DFT results

rev-vdW-DF2 run on reaction Ru(C2H5)Cp(CO)2* + O* → Ru(C2H5)Cp(CO)* + CO2* on Ru(0001) precovered with 5.0 O per nm², slab cell with a surface area of 1.59 nm² (remark: the barrier may be too low, as DFT didn't follow the whole path; DFT didn't follow the whole path) finished: Ru–C distance in the transition state, breaking bond = 2.01 Å, C–O distance in the transition state, forming bond = 1.70 Å, transition-state imaginary-mode wavenumber with immobile slab atoms, sign dropped = 449 cm⁻¹, q_ads(TS), net Bader charge = -1.21 e, ZPE correction to the forward barrier = -0.01 eV
rev-vdW-DF2 run on reaction Ru(dmbd)* → Ru* + dmbd* on Ru/Si-terminated CsCl-type RuSi(110), dmbd: 2,3-dimethylbutadiene (remark: the barrier may be too low, as DFT didn't follow the whole path; DFT didn't follow the whole path; the saddle is mainly another motion than the bond's breaking) finished: Ru–C distance in the transition state, breaking bond = 3.38 Å, transition-state imaginary-mode wavenumber with immobile slab atoms, sign dropped = 33 cm⁻¹, q_ads(TS), net Bader charge = -0.81 e, ZPE correction to the forward barrier = -0.08 eV
rev-vdW-DF2 run on decomposition of surface-bound Ru(CO) to Ru* and CO* on Al-terminated RuAl (100) finished: Ru–C distance in the transition state, breaking bond = 3.42 Å, transition-state imaginary-mode wavenumber with immobile slab atoms, sign dropped = 47 cm⁻¹, q_ads(TS), net Bader charge = -3.59 e, ZPE correction to the forward barrier = -0.05 eV